ordered Zr0.5Ti0.5S2 (P2/m); LDA; cell volume per atom 19.1 A^3/atom